Formula & Symmetry & Functional & Calculated band gap [eV] \\
\hline
AgAsIn$_2$Se$_2$ & R3m & HSE06 & 0.0 \\
Ba2FeTaO6 & Fm-3m & r2SCAN & 1.9 \\
KGa3 & I-4m2 & GW (G0W0 from r2SCAN) & 0.6 \\
ScTaSn & I4/mmm & r2SCAN & 0.0 \\
Li4TiO4 & Cmcm & r2SCAN & 5.2 \\
RhSb$_3$Ti$_2$ & P$\bar{4}$m2 & r2SCAN & 0.0 \\
AsFe$_2$KSe & Amm2 & HSE06 & 1.8 \\
rhombohedral CsGeCl3 & R3m & HSE06 & 2.8 \\